DFT results

[optPBE-vdW] KLiTa2O6 (space group Fm-3m) (remark: doubtful: the cell and its end members may not have kept one structure): ΔE_mix vs. Pm-3m KTaO3 and Pm-3m LiTaO3 = 5.246 meV atom⁻¹